- cubic C₆Mn₂₃ (space group Fm3̄m, No. 225), under 3 GPa: r²SCAN (remark: doubtful) density of states within about 0.4 eV of the Fermi level 0.756 states/eV per atom, spin polarisation near the Fermi level 2.67 %, largest spin moment on one atom 3.417 μB
- hexagonal CdTi₂ (space group P6₃/mmc, No. 194): GGA-PBEsol magnetic moment 0.49 μB per atom
- Zr3Ni4Ge4 (space group Immm), -2.4% biaxial strain in the (001) plane: PBEsol+DMFT largest lasting moment of a d shell in the paramagnet 0.065 μB, largest instantaneous moment of a d shell 0.996 μB, mass enhancement of the quasiparticles 1.192
- monoclinic ordered SrZnIn₀.₅Ga₂.₅ (space group C2, No. 5): r²SCAN+SOC formation energy -0.44 eV per atom
- orthorhombic C₂Si₃ (space group Imma, No. 74): AM05 density of states within about 0.2 eV of the Fermi level 0.173 states/eV per atom
- trigonal ordered Na₀.₅Li₀.₅NbS₂ (space group P3̄m1, No. 164): r²SCAN electron effective mass 0.61 electron masses
- tetragonal Hf₅RhRu₄ (space group P4/mmm, No. 123): r²SCAN formation energy -0.90 eV per atom
- orthorhombic LaMnPd (space group Pnma, No. 62): GGA-PBE formation energy -0.31 eV per atom
- triclinic C₂F₆Hg₂O₆S₂ (space group P1̄, No. 2), under 6 GPa: HSE06+D3(BJ) computed smallest direct gap 4.836 eV
- CSe2 (space group Cmce): HSE06+D3 (remark: doubtful) electron effective mass 1.49 electron masses
- orthorhombic CdPbSe₄Sn₂ (space group Cmme, No. 67): r²SCAN (remark: doubtful: it includes the strain energy of another functional's geometry) formation energy -0.50 eV per atom
- monoclinic HfPtTe₆Zr (space group Cm, No. 8): rVV10 volume 30.4 Å³ per atom